DFT results

DD-PBE0 on HSE06 geometries run on tetragonal rutile SnO₂, Sb–Zn complex (Sb_Sn–Zn_Sn), charge +1, spin 1, about C1 symmetry, nucleus: Sn with 6 O at 2.02 to 2.17 Å, 4.92 Å from the atom with the most spin (remark: the isotropic part lacks core polarization) finished: isotropic ¹¹⁹Sn hyperfine coupling constant A_iso = 76.0 MHz, A_dip(¹¹⁹Sn) (A∥ = A_iso + 2A_dip) = 3.13 MHz